DFT results

Task: estimate the r2SCAN+SOC result for LaAu2GaSn [P4/nmm].
Answer: formation energy per atom -0.75 eV atom⁻¹

Task: estimate the r2SCAN+D3(BJ) result for InAsS3 [Pnma].
Answer: a-axis length 9.501 Å, unit cell dimension b 3.676 Å and c-axis lattice parameter 13.20 Å

Q: What does HSEsol give for Ta3NbP4(100) [Imm2] (8.2 Å thick film) (remark: doubtful: it includes the strain energy of another functional's geometry)?
A: The E_surf is 2.96 J m-2.

Q: What does HSE06 hybrid DFT give for a Nb atom occupying a Ta lattice site in Ta2V3Ni [R-3m] (1 of 8 replaced)?
A: The DOS within ~0.4 eV of E_F is 0.808 states/eV per atom.